Relaxed structures from a DFT study of the bcc Mo(110) / one sheet of h-BN / bcc Mo(110) junction

They can include metastable forms and reference structures, such as a clean host or a free molecule. Learned potentials proposed many of the starting structures, and made any amorphous part.

One of the parted halves (Mo35), relaxed in r2SCAN+rVV10 with the first 14 atoms held:
35
Lattice="4.3884 0 0 -2.1942 11.1276 0 0 0 37" pbc="T T F"
Mo 2.194 0 6.5
Mo 0 1.59 6.5
Mo 2.194 3.179 6.5
Mo 0 4.769 6.5
Mo 2.194 6.359 6.5
Mo 0 7.948 6.5
Mo 2.194 9.538 6.5
Mo 0 0 8.729
Mo 2.194 1.59 8.729
Mo 0 3.179 8.729
Mo 2.194 4.769 8.729
Mo 0 6.359 8.729
Mo 2.194 7.948 8.729
Mo 0 9.538 8.729
Mo 2.194 0 10.959
Mo 0 1.59 10.959
Mo 2.194 3.18 10.959
Mo 0 4.769 10.959
Mo 2.194 6.359 10.959
Mo 0 7.949 10.959
Mo 2.194 9.538 10.959
Mo 0 0 13.197
Mo 2.194 1.59 13.197
Mo 0 3.18 13.198
Mo 2.194 4.769 13.198
Mo 0 6.359 13.198
Mo 2.194 7.948 13.198
Mo 0 9.538 13.197
Mo 2.194 0.001 15.329
Mo 0 1.59 15.329
Mo 2.194 3.179 15.329
Mo 0 4.769 15.33
Mo 2.195 6.36 15.329
Mo 0 7.95 15.329
Mo 2.194 9.539 15.329

One of the parted halves (B9Mo35N9), relaxed in r2SCAN+rVV10 with the first 14 atoms held:
53
Lattice="4.3884 0 0 -2.1942 11.1276 0 0 0 37" pbc="T T F"
Mo 2.196 0 27.369
Mo 0.001 1.589 27.369
Mo 2.196 3.179 27.369
Mo 0.001 4.769 27.369
Mo 2.196 6.358 27.369
Mo 0.001 7.948 27.369
Mo 2.196 9.538 27.369
Mo 0.001 0 29.598
Mo 2.196 1.589 29.598
Mo 0.001 3.179 29.598
Mo 2.196 4.769 29.598
Mo 0.001 6.358 29.598
Mo 2.196 7.948 29.598
Mo 0.001 9.538 29.598
N 2.181 9.524 17.488
B 0.729 9.523 17.584
N -0.012 8.286 17.708
N -0.013 10.757 17.729
B -1.464 8.314 17.782
B -1.465 10.731 17.795
B 2.915 0.785 18.228
B 0.722 7.132 18.208
N 2.188 7.15 18.249
N -0.006 0.769 18.263
N 2.195 2.029 18.499
N 0.002 5.893 18.494
B 0.72 2.015 18.638
N -0.001 3.314 18.586
N 2.193 4.608 18.584
B 2.915 5.906 18.63
B 2.916 3.313 18.737
B 0.723 4.608 18.736
Mo 4.363 0.069 20.658
Mo 2.172 1.635 20.731
Mo -0.023 6.303 20.727
Mo 2.168 7.871 20.657
Mo -0.019 9.536 20.727
Mo -0.024 3.197 20.796
Mo 2.171 4.74 20.794
Mo -0.002 1.555 22.913
Mo 2.192 6.386 22.91
Mo -0.007 7.974 22.862
Mo 2.188 9.534 22.868
Mo -0.006 11.094 22.863
Mo 2.194 3.162 22.963
Mo -0.002 4.78 22.961
Mo 2.195 1.58 25.145
Mo 0.001 6.365 25.144
Mo 2.195 7.954 25.126
Mo 0.001 9.536 25.124
Mo 2.194 11.118 25.127
Mo 0.002 3.172 25.158
Mo 2.196 4.773 25.158
